Formula, Space group, Method, Zero-frequency electronic refractive index, High-frequency relative permittivity, Refractive index at 589 nm, Constringence, Energy at which direct absorption first reaches 1 per micrometre [eV], Calculated E_onset − E_g [eV]
ScKFr₂Cl₆, #225, r²SCAN+rVV10 shifted to the HSE06 gap, 1.69, 2.85, 1.71, 41, 5.87, 0.18